| Formula | Case | Functional | Remark | Intensity-weighted mean harmonic frequency [cm^-1] |
|---|---|---|---|---|
| α-cristobalite SiO<sub>2</sub>(101) with a single-silanol density of 4.9 nm⁻² | band of the O-H stretch of weakly hydrogen-bonded OH bonded to Si (the lower in wavenumber of 2 such; 2 modes per cell) at the reacting site before the step O-H* + SiMe3(NEt2) → O-SiMe2(NEt2)* + CH4, cell covering 1.6 square nanometres | GGA-PBEsol | such values missed their lab check in r2SCAN+rVV10 | 3492 |